crystal  space group  functional  remark  result
chalcopyrite BeSiAs2  I-42d, tetragonal  HSE  -  complexity factor of the electrons in HSE06 4.3; electron mass in HSE06, in the lightest direction 0.31 mₑ; electron mass in HSE06, in the heaviest direction 0.39 mₑ; least vertical distance from the electrons' band to the next, near its edge, in HSE06 0.00 eV; assured complexity factor of the electrons in HSE06 1.5; assured density-of-states mass of the electrons in HSE06 0.45 mₑ
TlTbCl4  C2/c, monoclinic  HSE  without spin-orbit coupling  complexity factor of the electrons in HSE06 2.1; electron mass in HSE06, in the lightest direction 1.42 mₑ; electron mass in HSE06, in the heaviest direction 3.68 mₑ; least vertical distance from the electrons' band to the next, near its edge, in HSE06 0.00 eV; assured complexity factor of the electrons in HSE06 1.8; assured density-of-states mass of the electrons in HSE06 3.07 mₑ
In7AlAs8  F-43m, cubic  HSE  -  complexity factor of the electrons in HSE06 0.9; electron mass in HSE06, in the lightest direction 0.05 mₑ; electron mass in HSE06, in the heaviest direction 0.05 mₑ; least vertical distance from the electrons' band to the next, near its edge, in HSE06 0.88 eV; assured complexity factor of the electrons in HSE06 0.9; assured density-of-states mass of the electrons in HSE06 0.04 mₑ
AgZnGaTe3  Cm, monoclinic  HSE  -  complexity factor of the electrons in HSE06 0.9; electron mass in HSE06, in the lightest direction 0.09 mₑ; electron mass in HSE06, in the heaviest direction 0.14 mₑ; least vertical distance from the electrons' band to the next, near its edge, in HSE06 1.3 eV; assured complexity factor of the electrons in HSE06 0.9; assured density-of-states mass of the electrons in HSE06 0.11 mₑ
Bi5Nb3O15  Pnc2  HSE  -  complexity factor of the electrons in HSE06 1.7; electron mass in HSE06, in the lightest direction 0.53 mₑ; least vertical distance from the electrons' band to the next, near its edge, in HSE06 0.04 eV; assured complexity factor of the electrons in HSE06 1.7; assured density-of-states mass of the electrons in HSE06 1.23 mₑ; least vertical distance from the electrons' band to the next, near its edge, in HSE06, up to 5 eV 0.04 eV
AgIn2AsTe2  I-4m2, tetragonal  HSE  -  complexity factor of the electrons in HSE06 0.8; electron mass in HSE06, in the lightest direction 0.05 mₑ; electron mass in HSE06, in the heaviest direction 0.06 mₑ; least vertical distance from the electrons' band to the next, near its edge, in HSE06 1.48 eV; assured complexity factor of the electrons in HSE06 0.8; assured density-of-states mass of the electrons in HSE06 0.05 mₑ
AgCd2InSe4  I-42m  HSE  -  complexity factor of the electrons in HSE06 0.9; electron mass in HSE06, in the lightest direction 0.11 mₑ; electron mass in HSE06, in the heaviest direction 0.11 mₑ; least vertical distance from the electrons' band to the next, near its edge, in HSE06 2.37 eV; assured complexity factor of the electrons in HSE06 0.9; assured density-of-states mass of the electrons in HSE06 0.10 mₑ
In4SnSe8  R3m, rhombohedral  HSE  -  complexity factor of the electrons in HSE06 0.9; electron mass in HSE06, in the lightest direction 0.09 mₑ; electron mass in HSE06, in the heaviest direction 0.10 mₑ; least vertical distance from the electrons' band to the next, near its edge, in HSE06 0.73 eV; assured complexity factor of the electrons in HSE06 0.9; assured density-of-states mass of the electrons in HSE06 0.08 mₑ
CdIn3AsTe4  P1, triclinic  HSE  -  complexity factor of the electrons in HSE06 0.9; electron mass in HSE06, in the lightest direction 0.10 mₑ; electron mass in HSE06, in the heaviest direction 0.11 mₑ; least vertical distance from the electrons' band to the next, near its edge, in HSE06 2.02 eV; assured complexity factor of the electrons in HSE06 0.9; assured density-of-states mass of the electrons in HSE06 0.10 mₑ
Ag2ZnSnTe4  I-4  HSE  -  complexity factor of the electrons in HSE06 0.9; electron mass in HSE06, in the lightest direction 0.09 mₑ; electron mass in HSE06, in the heaviest direction 0.10 mₑ; least vertical distance from the electrons' band to the next, near its edge, in HSE06 1.54 eV; assured complexity factor of the electrons in HSE06 0.9; assured density-of-states mass of the electrons in HSE06 0.09 mₑ
AgZn3GaS5  P1, triclinic  HSE  -  complexity factor of the electrons in HSE06 1; electron mass in HSE06, in the lightest direction 0.19 mₑ; electron mass in HSE06, in the heaviest direction 0.22 mₑ; least vertical distance from the electrons' band to the next, near its edge, in HSE06 0.97 eV; assured complexity factor of the electrons in HSE06 1; assured density-of-states mass of the electrons in HSE06 0.21 mₑ
NbMo2O6  P42/mnm, tetragonal  HSE  without spin-orbit coupling  complexity factor of the electrons in HSE06 0.9; electron mass in HSE06, in the lightest direction 0.84 mₑ; electron mass in HSE06, in the heaviest direction 0.96 mₑ; least vertical distance from the electrons' band to the next, near its edge, in HSE06 0.50 eV; assured complexity factor of the electrons in HSE06 0.9; assured density-of-states mass of the electrons in HSE06 0.79 mₑ